Simulation summary

When calcium-site magnesium (Mg(Ca)) in cotunnite-type calcium hydride (Pnma, No. 62) (in the growth environment that most promotes this defect) is calculated with r2SCAN with HSE06 band edges, the formation energy with Fermi level in mid gap is 0.99 eV.
When orthorhombic Sc₂TaRu₃ (130) (Cmmm, No. 65) (terminated by a half-occupied layer of Ru over Sc₂Ta) is calculated with r²SCAN, the tensile surface stress averaged over directions is 0.9 N/m.
When an yttrium monovacancy (V(Y)) in orthorhombic YAgSe₂ (P2₁2₁2₁, No. 19) is calculated with r2SCAN with HSE06 band edges, the unpaired electrons (charge +1) is 0.00, the unpaired electrons (charge -2) is 1 and the unpaired electrons (charge -3) is 0.00.
When Bi4CoAl7O18 (P2) is calculated with r2SCAN+U, the energy above hull is 7 meV/atom, the density is 6.37 g/cm³ and the formation energy with spin-orbit coupling is -2.503 eV/atom.
We ran r²SCAN on orthorhombic Zr₂S (100) (Pnnm, No. 58) (terminated by a half-occupied layer of S over Zr, S, Zr, Zr, Zr, ZrS, Zr, Zr, ZrS, Zr, Zr, Zr, S, Zr and 2 S) and found that its tensile surface stress averaged over directions is 1.5 N/m.
When tetragonal indium monofluoride (100) (P4/nmm, No. 129) (terminated by a half-occupied layer of InF over InF) is calculated with r2SCAN+rVV10, the work function is 3.67 eV.
We ran HSE06 on a vanadium monovacancy (v(V)) in orthorhombic Zn₂VN₃ (Cmc2₁, No. 36) and found that its transition level above valence band (+3/+1) is 1.06 eV and its transition level below conduction band (+3/+1) is 1.29 eV.
When wolframite-type indium niobate (001) (terminated by O over O and InNb) is calculated with r²SCAN, the surface energy is 1.40 J/m2.
We ran r²SCAN on the (011) surface of Ba2InGaO5 (Imma) (ending in half a plane of In over O) and found that its empty surface states below conduction bottom is 0.66 eV and its tensile surface stress averaged over directions is 0.0 N/m.
When Bi vacancy in Mg3BiN (Pm-3m) (in the growth that favours it most) is calculated with r2SCAN with HSE06 band edges, the formation energy with Fermi level at valence band top (charge +3) is 0.13 eV, the formation energy with Fermi level at valence band top (charge +2) is 0.16 eV, the formation energy with Fermi level at valence band top (charge +1) is 0.59 eV and the formation energy with Fermi level at valence band top (charge 0) is 1.85 eV.
When cadmium-site lithium (Li(Cd)) in rhombohedral ordered Cd₀.₅Zn₀.₅Se (R3m, No. 160) is calculated with r2SCAN+rVV10 with HSE06 band edges, the transition level above valence band (0/-1) is 0.09 eV and the transition level below conduction band (0/-1) is 1.64 eV.
We ran HSE06 on monoclinic SrP₃ (201̄) (C2/m, No. 12) (terminated by Sr over Sr and 6 P, from the bulk band edges) and found that its ionization energy is 3.15 eV.
We ran r²SCAN on the Cu–S antisite pair in covellite cupric sulfide (P6₃/mmc, No. 194) (charge: 0) (remark: ends as another defect, in which an exchanged atom lies far from the site that it was given) and found that its energy to exchange two nearby atoms is 2.84 eV.
We ran r2SCAN+U on monoclinic Pb₂CrF₇ (102̄) (P2₁/c, No. 14) (terminated by F over F, F and F) and found that its surface energy is 0.27 J/m2.
We ran r2SCAN+rVV10 with HSE06 band edges on Cl on Se's site in CsGaSe3 (P21/c) (site 4e at 0.5 0.67 0.69) (remark: further charges may be stable) and found that its transition level above valence band (+1/-1) is 1.13 eV and its transition level below conduction band (+1/-1) is 1.60 eV.
When cubic Y₁₂Ni₆Pb (110) (Im3̄, No. 204) (terminated by Pb over YNi) is calculated with r²SCAN, the work function is 3.80 eV.
When S on Cl's site in RbCdCl3 (Pnma) (site 4c at 0.47 0.25 0.1, in the growth that favours it most) is calculated with r2SCAN+rVV10 with HSE06 band edges, the formation energy with Fermi level in mid gap is 0.83 eV.
When barium-site potassium (K(Ba)) in orthorhombic BaAl₄S₇ (Pmn2₁, No. 31) is calculated with r2SCAN with HSE06 band edges, the unpaired electrons (charge +3) is 0.00, the unpaired electrons (charge 0) is 1 and the unpaired electrons (charge -1) is 0.00.
When germanium-site gallium (Ga(Ge)) in KTP-type potassium germanyl phosphate (on the 4a site, fractional coordinates 0.13, 0.5, 0.56) is calculated with r2SCAN with HSE06 band edges, the emission width at 300 K (electron capture at charge 0) is 0.70 eV.
We ran HSE06 on Cd on Ga's site next to Li on Ga's site in wurtzite GaN (P63mc) and found that its transition level above valence band (-2/-3) is 1.99 eV and its transition level below conduction band (-2/-3) is 1.20 eV.
When Sb and Sc on each other's sites in Sc5Sb3S (P63/mcm) (charge: 0) is calculated with r²SCAN, the energy to exchange two nearby atoms is 4.61 eV.
When a copper antisite on the hafnium site (Cu(Hf)) in monoclinic Cu₂HfTe₂Se (C2/m, No. 12) is calculated with r2SCAN with HSE06 band edges (remark: further charges may be stable), the transition level above valence band (-1/-2) is 0.08 eV, the transition level below conduction band (-1/-2) is 0.81 eV, the transition level above valence band (-2/-3) is 0.86 eV and the transition level below conduction band (-2/-3) is 0.02 eV.
When a neutral samarium monovacancy (V(Sm)) in tetragonal SmIr₂Ge₂ (P4/nmm, No. 129) (Sm-rich limit) is calculated with r²SCAN, the unrelaxed formation energy is 4.74 eV and the change of net moment without 4f moments is 0.0 μB.
When the (111) surface of TaCr2 (Fd-3m) (ending in 3 Cr over Ta and, on the other side, ending in Ta over Cr) is calculated with r²SCAN, the mean surface energy is 3.71 J/m² and the mean tensile surface stress averaged over directions is 3.2 N/m.
When monoclinic TaWSeS₃ (Pm, No. 6) is calculated with r2SCAN+rVV10, the theoretical layer band gap is 0.00 eV.
When orthorhombic HfFe₆Ga₆ (011) (Immm, No. 71) (terminated by a half-occupied layer of Fe over 2 Ga) is calculated with r²SCAN, the moment within spheres of topmost atoms (Fe) is 2.92 μB.
When monoclinic barium thiocyanate (001) (C2/c, No. 15) (terminated by N over C, from the bulk band edges) is calculated with HSE06, the ionization energy is 7.40 eV.
When F on S's site in CaHfS3 (Pnma) (site 4c at 0.47 0.25 0.62) is calculated with HSE06, the transition level above valence band (+1/0) is 2.34 eV and the transition level below conduction band (+1/0) is 0.00 eV.
When barium-site potassium (K(Ba)) in high-temperature barium germanate is calculated with HSE06 (remark: further charges may be stable), the transition level above valence band (+1/-1) is 0.84 eV and the transition level below conduction band (+1/-1) is 4.64 eV.
We ran r²SCAN on monoclinic Fe₃Ga₄ (111̄) (C2/m, No. 12) (terminated by a half-occupied layer of Fe over FeGa) and found that its surface energy is 1.45 J/m2.
We ran r2SCAN+rVV10 with HSE06 band edges on magnesium-site aluminum (Al(Mg)) in monoclinic MgZn₂Te₃ (Cc, No. 9) (in the growth environment that most promotes this defect) and found that its formation energy with Fermi level at valence band top (charge +1) is -1.11 eV and its formation energy with Fermi level at valence band top (charge -1) is 3.57 eV.
When triclinic FeC₆H₂O₄N₂·2H₂O (110) (P1̄, No. 2) (terminated by O over 2 H) is calculated with r2SCAN+rVV10, the tensile surface stress averaged over directions is 0.0 N/m.